Simulation summary

Task: estimate the r²SCAN+rVV10 and r²SCAN result for In2Ca3As4 (Pnnm).
Answer: dimensionless Fröhlich coupling strength for electrons 0.336, polaronic binding energy of a conduction electron 8.4 meV, polaron-renormalized electron effective mass 0.11 mₑ, Frohlich coupling strength for holes 0.503, hole polaron stabilization energy 13 meV and average energy of the polar longitudinal-optic modes 25 meV

Task: estimate the r²SCAN result for Zn2CaF6 (C2/m).
Answer: dimensionless Fröhlich coupling strength for electrons 4.66, polaronic binding energy of a conduction electron 219 meV, polaron-renormalized electron effective mass 1.8 mₑ, Frohlich coupling strength for holes 12.5 and average energy of the polar longitudinal-optic modes 44 meV